Simulation summary

HfIr₃Co₂RhAs₄ (Amm2) by WC (remark: doubtful: it includes the strain energy of another functional's geometry) => energy of mixing from HfIr3Rh3As4 and HfIr3Co3As4 in the Amm2 structure 17.20 meV/atom